{"compound": "LiCo2O4", "space_group": "Imma, no. 74", "system": "Cu-on-Li substitution, 1 in every 4 substituted", "method": "PBEsol", "electronic DOS in a window of about ±0.4 eV centered on the Fermi energy [states/eV per atom]": 0.645, "net magnetic moment of the simulation cell (spin only) [μB]": 0.014, "largest local magnetic moment (spin contribution) [μB]": 2.232}
{"compound": "RuO2", "space_group": "P42/mnm", "system": "N substituting for O, 1 in 16", "method": "PBEsol", "electronic DOS in a window of about ±0.4 eV centered on the Fermi energy [states/eV per atom]": 0.642}
{"compound": "Ti3NbAl2C2", "space_group": "P3m1", "system": "neutral Al-on-C antisite (next to 3 Nb and 3 Ti), 32-atom cell", "method": "LDA", "electronic DOS in a window of about ±0.4 eV centered on the Fermi energy [states/eV per atom]": 0.411}
{"compound": "corundum V2O3", "space_group": "R-3c", "experiment": "ordered moment 1.2 μB (for V)", "method": "PBEsol", "electronic DOS in a window of about ±0.4 eV centered on the Fermi energy [states/eV per atom]": 0.510, "degree of spin polarisation around E_F [%]": 23.62, "largest local magnetic moment (spin contribution) [μB]": 0.803}